Formula & Symmetry & System & Functional & Remark & Arrhenius activation energy at 300 °C of the net-transport (not tracer) diffusivity of Ca (in the basal plane) [eV] & Log10 of the net-transport (not tracer) diffusivity of Ca in cm²/s at 100 °C (in the basal plane) & Log10 of the net-transport (not tracer) diffusivity of Ca in cm²/s at 300 °C (in the basal plane) & Log10 of the net-transport (not tracer) diffusivity of Ca in cm²/s at 400 °C (in the basal plane) & Prefactor of the net-transport (not tracer) diffusivity of Ca (in the basal plane) [cm²/s] & Activation volume of the net-transport (not tracer) diffusivity of Ca (in the basal plane) [atomic volumes] \\
\hline
CaSi$_{2}$ & #166 & stoichiometric compound & r2SCAN + transition-state theory with r2SCAN vibrations & this method missed its lab check on diffusion in compounds; a lower path may exist & 2.21 & -30.3 & -19.9 & -17.0 & 0.3 & 0.88 \\
Al$_{4}$Ca & #139 & Ca-rich by 0.2 at.% & r2SCAN + transition-state theory with r2SCAN vibrations & this method missed its lab check on diffusion in compounds; a lower path may exist & 1.46 & -23.7 & -16.8 & -14.8 & 0.0001 & 0.68 \\